DFT results

## SrYAgSe3 [Cmcm, orthorhombic]
r2SCAN + spin-orbit coupling results
Seebeck coefficient α at 900 K without doping: -134 μV K⁻¹